Computed values

Q: What does r2SCAN give for the Sc₂S (100) surface (No. 129) (Sc₂S-terminated, with Sc₂S beneath)?
A: The isotropic part of the surface stress tensor (positive for tension) is 1.3 N/m.

Task: estimate the r2SCAN result for the Ta₂As (100) surface (No. 58) (terminated by a half-occupied layer of As, with TaAs, Ta, Ta, Ta₂As, Ta, Ta, Ta₂As, Ta, Ta, TaAs and 2 As beneath).
Answer: isotropic part of the surface stress tensor (positive for tension) 2.2 N/m

Task: estimate the r2SCAN result for the (100) surface of Sc3CoC4 (Immm) (ending in Sc3CoC4 over Sc3CoC4).
Answer: isotropic part of the surface stress tensor (positive for tension) -0.4 N/m

Q: What does r2SCAN give for the (110) surface of La3CuN3 (P4/mmm) (ending in La3CuN3 over La3CuN3)?
A: The isotropic part of the surface stress tensor (positive for tension) is 1.4 N/m.

Q: What does r2SCAN+rVV10 give for the SnI₂ (001) surface (No. 12) (terminated by a half-occupied layer of Sn, with I beneath)?
A: The isotropic part of the surface stress tensor (positive for tension) is 0.2 N/m.

Task: estimate the r2SCAN result for the Zr₅HfC₆ (010) surface (No. 12) (Zr₂C₂-terminated, with HfZrC₂ beneath).
Answer: isotropic part of the surface stress tensor (positive for tension) 1.5 N/m

Q: What does r2SCAN give for the Ti₅Si₂P₂ (110) surface (No. 64) (terminated by a half-occupied layer of Ti, with Ti and Si beneath)?
A: The isotropic part of the surface stress tensor (positive for tension) is 2.9 N/m.

Task: estimate the r2SCAN result for the (10-10) surface of Y10Ga3Sb3 (P-62m) (ending in GaSb over 2 Y).
Answer: isotropic part of the surface stress tensor (positive for tension) 1.0 N/m

Task: estimate the r2SCAN result for the (001) surface of EuSi6 (Cmcm) (ending in half a plane of Eu over Si).
Answer: isotropic part of the surface stress tensor (positive for tension) 2.7 N/m

Task: estimate the r2SCAN result for the cubic FeVSb (100) surface (terminated by a half-occupied layer of Fe, with VSb beneath).
Answer: isotropic part of the surface stress tensor (positive for tension) -0.5 N/m

Task: estimate the r2SCAN result for the Ni₂BaSi (010) surface (No. 59) (Ni-terminated, with BaSi beneath).
Answer: isotropic part of the surface stress tensor (positive for tension) 1.0 N/m

Task: estimate the r2SCAN result for the Cu₄Sc₃Ge₄ (121) surface (No. 71) (Cu-terminated, with Ge beneath).
Answer: isotropic part of the surface stress tensor (positive for tension) 1.3 N/m